First-principles data

crystal; case; functional; remark; result
amorphous HfO2 surface with an OH density of 6.7 nm⁻²; "reaction SiMe3(NMe2) → SiMe3* + NMe2* (with further changes of bonds; SiMe3(NMe2) = (dimethylamino)trimethylsilane), 1.19 nm² supercell, gas pressure 10 Pa"; transition-state theory on HSE06-D3(BJ)//r2SCAN+rVV10; "r2SCAN+rVV10 missed its lab check on sticking probabilities; one patch of a glass that a learned potential made; other bonds change too; the product can fall back, so it assumes a further step that takes 1 s; with estimated vibrations"; "log10 of the net rate per site in s⁻¹, ignoring competing reactions (150 °C) -8.3; log10 of the net rate per site in s⁻¹, ignoring competing reactions (250 °C) -7.3; log10 of the net rate per site in s⁻¹, ignoring competing reactions (350 °C) -6.7; log10 of the net rate per site in s⁻¹, ignoring competing reactions (450 °C) -6.7"
amorphous Al2O3 with 7.2 OH per nm²; "reaction O-H* + Mo(MeCp)(CO)2(NO) → O-Mo(CO)2(NO)* + MeCpH (Mo(MeCp)(CO)2(NO) = dicarbonyl(methylcyclopentadienyl)(nitrosyl)molybdenum) at a full inhibitor layer of (dimethylamino)trimethylsilane (bound by SiMe3(NMe2) + H* → SiC3H9* + C2H7N; 2.7 per nm²), 1.11 nm² cell, gas at 10 Pa"; transition-state theory on HSE06-D3(BJ)//r2SCAN+rVV10; "not checked against measurements; from a constrained structure, not a true saddle; one patch of a glass that a learned potential made; the slab has a lower form; with estimated vibrations"; "log10 of the net rate per site in s⁻¹, ignoring competing reactions (150 °C) -25.3; log10 of the net rate per site in s⁻¹, ignoring competing reactions (250 °C) -20.9; log10 of the net rate per site in s⁻¹, ignoring competing reactions (350 °C) -17.9"
pristine Mo(110); "reaction MoO2Br2 → MoO2Br2* (between the inhibitors) at a full inhibitor layer of bis(dimethylamino)dimethylsilane (bound by SiMe2(NMe2)2 → SiC6H17N2* + ½ H2; 2.0 per nm²), 1.54 nm² supercell, gas pressure 10 Pa"; transition-state theory on r2SCAN+rVV10; "not checked against measurements; from a constrained structure, not a true saddle; the adsorbed precursor is ionized, so this holds only at about one per cell; the inhibitors move aside, over an unknown barrier; the top may be a constrained point on the way into the layer; with estimated vibrations"; "log10 of the net rate per site in s⁻¹, ignoring competing reactions (250 °C) 4.1; log10 of the net rate per site in s⁻¹, ignoring competing reactions (400 °C) 4.1; log10 of the net rate per site in s⁻¹, ignoring competing reactions (550 °C) 4.0"
pristine Ru(0001); "reaction HfCp(NMe2)3 → C11H22HfN3* + H* (by C-H scission; HfCp(NMe2)3 = (cyclopentadienyl)tris(dimethylamido)hafnium) at a full inhibitor layer of butanoic acid (bound by nPrCOOH → C4H7O2* + ½ H2; 6.3 per nm²), 1.57 nm² supercell, gas pressure 10 Pa"; transition-state theory on r2SCAN+rVV10; "not checked against measurements; a surface atom is drawn up, over an unknown barrier; from a constrained structure, not a true saddle; the final products' energy is unknown; with estimated vibrations"; "log10 of the net rate per site in s⁻¹, ignoring competing reactions (150 °C) -96.1; log10 of the net rate per site in s⁻¹, ignoring competing reactions (250 °C) -79.1; log10 of the net rate per site in s⁻¹, ignoring competing reactions (350 °C) -67.5"
amorphous SiO2 with 4.1 OH per nm²; "reaction O-H* + Hf(NMe2)4 → O-Hf(NMe2)3* + HNMe2 (Hf(NMe2)4 = tetrakis(dimethylamido)hafnium) at a full inhibitor layer of trimethoxy(phenyl)silane (bound by SiPh(OMe)3 + H* → SiC8H11O2* + CH4O; 2.1 per nm²), less one molecule per cell,, 1.45 nm² cell, gas at 10 Pa"; transition-state theory on ωB97M-V//r2SCAN+rVV10; "not checked against measurements; a higher saddle may lie on the way; an unconfirmed saddle; one patch of a glass that a learned potential made; the reference layer relaxed to a lower form; the slab has a lower form; with estimated vibrations"; "log10 of the net rate per site in s⁻¹, ignoring competing reactions (150 °C) 4.1; log10 of the net rate per site in s⁻¹, ignoring competing reactions (250 °C) 3.9; log10 of the net rate per site in s⁻¹, ignoring competing reactions (350 °C) 2.9"
pristine W(110); "reaction Hf(OtBu)4 → Hf(OtBu)3* + OtBu* (Hf(OtBu)4 = tetrakis(tert-butoxo)hafnium) at a full inhibitor layer of butylphosphonic acid (bound by BuPO3H2 → PC4H10O3* + ½ H2; 5.4 per nm²), less one molecule per cell,, 1.48 nm² supercell, gas pressure 10 Pa"; transition-state theory on rev-vdW-DF2//r2SCAN+rVV10; "not checked against measurements; a surface atom is drawn up, over an unknown barrier; from a constrained structure, not a true saddle; the final products' energy is unknown; the inhibitors move aside, over an unknown barrier; the reference layer relaxed to a lower form; with estimated vibrations"; "log10 of the net rate per site in s⁻¹, ignoring competing reactions (150 °C) -126.9; log10 of the net rate per site in s⁻¹, ignoring competing reactions (250 °C) -104.0; log10 of the net rate per site in s⁻¹, ignoring competing reactions (350 °C) -88.5"
AlN(0001), with NH2 on three in four of the top Al atoms and NH3 on the rest; reaction N-H* + MoO2(acac)2 → N-MoO2(acac)* + Hacac (MoO2(acac)2 = bis(acetylacetonato)dioxomolybdenum), 1.00 nm² cell, gas at 10 Pa; transition-state theory on optB88-vdW//r2SCAN+rVV10; "r2SCAN+rVV10 missed its lab check on sticking probabilities; a higher saddle may lie on the way; an unconfirmed saddle; an upper limit; crowded by its periodic images; from a constrained structure, not a true saddle; other bonds change too; the polar slab has an unscreened field"; "log10 of the net rate per site in s⁻¹, ignoring competing reactions (150 °C) -12.0; log10 of the net rate per site in s⁻¹, ignoring competing reactions (250 °C) -10.4; log10 of the net rate per site in s⁻¹, ignoring competing reactions (350 °C) -9.3; log10 of the net rate per site in s⁻¹, ignoring competing reactions (450 °C) -8.4"
amorphous Ta2O5 surface with an OH density of 4.7 nm⁻²; "reaction O-[C4H12NSi]* + MoO2Cl2 → O-MoO2Cl* + [C4H12NSi]Cl at a full inhibitor layer of bis(dimethylamino)dimethylsilane (bound by SiMe2(NMe2)2 + H* → SiC4H12N* + C2H7N; 3.1 per nm²), less one molecule per cell,, 1.27 nm² supercell, gas pressure 10 Pa"; transition-state theory on HSE06-D3(BJ)//r2SCAN+rVV10; "not checked against measurements; one patch of a glass that a learned potential made; the slab has a lower form; with estimated vibrations"; "log10 of the net rate per site in s⁻¹, ignoring competing reactions (250 °C) -10.3; log10 of the net rate per site in s⁻¹, ignoring competing reactions (400 °C) -8.2; log10 of the net rate per site in s⁻¹, ignoring competing reactions (550 °C) -6.8"
pristine Co(0001); "reaction MoO2Cl2 → MoO2Cl* + Cl* at a full inhibitor layer of ethanol (bound by EtOH → C2H5O* + ½ H2; 5.4 per nm²), 1.47 nm² supercell, gas pressure 10 Pa"; transition-state theory on r2SCAN+rVV10; "not checked against measurements; from a constrained structure, not a true saddle; the adsorbed precursor is ionized, so this holds only at about one per cell; the inhibitors move aside, over an unknown barrier; the product can fall back, so it assumes a further step that takes 1 s; the top may be a constrained point on the way into the layer; with estimated vibrations"; "log10 of the net rate per site in s⁻¹, ignoring competing reactions (250 °C) 2.0; log10 of the net rate per site in s⁻¹, ignoring competing reactions (400 °C) -1.4; log10 of the net rate per site in s⁻¹, ignoring competing reactions (550 °C) -3.5"
β-Si3N4(0001) with 6.0 OH/nm² and 6.0 NH/nm²; reaction RuCpEt(CO)2 → Ru(C5H5)Et(CO)* + CO (RuCpEt(CO)2 = dicarbonyl(cyclopentadienyl)(ethyl)ruthenium), 1.50 nm² supercell, gas pressure 10 Pa; transition-state theory on ωB97M-V//r2SCAN+rVV10; "r2SCAN+rVV10 missed its lab check on sticking probabilities; the slab has a lower form; with estimated vibrations"; "log10 of the net rate per site in s⁻¹, ignoring competing reactions (150 °C) -16.9; log10 of the net rate per site in s⁻¹, ignoring competing reactions (250 °C) -13.9; log10 of the net rate per site in s⁻¹, ignoring competing reactions (350 °C) -11.8; log10 of the net rate per site in s⁻¹, ignoring competing reactions (450 °C) -10.3"
H–Si(110) (every top-layer Si singly H-terminated); "reaction SiH3Me → SiH2Me* + H* (opening one of the surface's Si-Si bonds; SiH3Me = methylsilane), 1.25 nm² supercell, gas pressure 10 Pa"; transition-state theory on HSE06-D3(BJ)//r2SCAN+rVV10; "r2SCAN+rVV10 missed its lab check on sticking probabilities; the product can fall back, so it assumes a further step that takes 1 s; with estimated vibrations"; "log10 of the net rate per site in s⁻¹, ignoring competing reactions (150 °C) -26.1; log10 of the net rate per site in s⁻¹, ignoring competing reactions (250 °C) -20.9; log10 of the net rate per site in s⁻¹, ignoring competing reactions (350 °C) -17.8; log10 of the net rate per site in s⁻¹, ignoring competing reactions (450 °C) -16.9"
bare TiN(100) slab; "reaction HfCp(OMe)3 → C8H13HfO3* + H* (by C-H scission, with the H going to the surface's N; HfCp(OMe)3 = (cyclopentadienyl)trimethoxohafnium), 1.16 nm² supercell, gas pressure 10 Pa"; transition-state theory on optB88-vdW//r2SCAN+rVV10; "r2SCAN+rVV10 missed its lab check on sticking probabilities; crowded by its periodic images; the product can fall back, so it assumes a further step that takes 1 s"; "log10 of the net rate per site in s⁻¹, ignoring competing reactions (150 °C) -14.5; log10 of the net rate per site in s⁻¹, ignoring competing reactions (250 °C) -11.9; log10 of the net rate per site in s⁻¹, ignoring competing reactions (350 °C) -10.1; log10 of the net rate per site in s⁻¹, ignoring competing reactions (450 °C) -8.9"